Simulation summary

## Ni4Pt7 (P-1)
r2SCAN results
mean atomic volume: 13.9 Å³/atom

## trigonal Sc<sub>18</sub>Hf<sub>4</sub>Zn<sub>41</sub> (P3)
r2SCAN results
compression modulus: 89 GPa

## cubic Th<sub>4</sub>Ge<sub>3</sub>Bi (Pm-3m)
r2SCAN+rVV10 results
compression modulus: 90 GPa

## LiAgBeGeS₄ (Pc)
HSE06 results
calculated minimum direct band gap: 3.26 eV
calculated SOC-corrected band gap: 3.16 eV
theoretical density: 3.50 g/cm^3
E<sub>hull</sub> (compound itself excluded from the hull): 5 meV atom⁻¹